GGA-PBEsol predicts that LaSbO4 (space group C2/c) has a min. optical phonon freq. at Γ (imag. as negative) of 97.56 cm-1, a relative permittivity ε_r (electronic contribution, averaged over directions) of 4.497 and a zero-frequency electronic refractive index (directional average) of 2.121.
r²SCAN predicts that In3Ga3As4P2 (space group P3m1) has a hole effective mass (harmonic mean over directions) of 0.124 m₀.